| crystal | system | functional | remark | +5/+4 thermodynamic transition level with respect to the VBM of bixbyite In2O3 [eV] | +4/+2 thermodynamic transition level with respect to the VBM of bixbyite In2O3 [eV] |
|---|---|---|---|---|---|
| V_O + N near the interface of a-Al2O3 on bixbyite In2O3(001) | 7.3 Å past interface 1 into the bixbyite In2O3 | HSE06 | one site in one model; the defect moves or rebonds away from this site; an unsure charge correction; this method missed its lab check | 0.70 | 1.45 |